First-principles data

YTi2N3 (space group I4/mmm); PET-MAD-S 1.6 (machine-learned potential); B_0: 200 GPa
CaAg4P2 (space group Cmmm); PBEsol; B_0: 96 GPa